Simulation summary

ZrSnS₃ (Pnma) by DFT-PBE (remark: the highest polar mode's) => TO(Γ) frequency 319 1/cm
zabuyelite (Li2CO3) (C2/c) by DFT (LDA) (remark: of the electrons alone, at long wavelengths) => refractive index 1.59, optical birefringence 0.148 [experiment: refractive index 1.43 (monoclinic, at 589 nm, lower of two listed values)]